Within phonons at Γ and the response to a field (r2SCAN+rVV10), GaInCuAgTe4 (I-4) is found to have a DC dielectric constant specified in the AMSET settings of 13.0 and an effective polar-optical-phonon (POP) energy of 21 meV.